crystal	system	method	remark	log10 of the uptake rate ratio of Mo(110) to SiO2 at 150 °C
clean (110) surface of molybdenum in comparison with amorphous SiO2 bearing 4.1 OH per square nanometer	initial uptake of Mo(CO)6 after the inhibitor butylamine (100 Pa; a layer with a one-molecule gap in each cell wherever it stays), p_precursor = 10 Pa	transition-state theory on rev-vdW-DF2//r2SCAN+rVV10 (no better than guessing on published processes)	this method missed its lab check on sticking probabilities; first steps on ideal surfaces, not a film's selectivity; one patch of a glass that a learned potential made; the slab has a lower form; this approach missed its lab check on selectivity	-12.1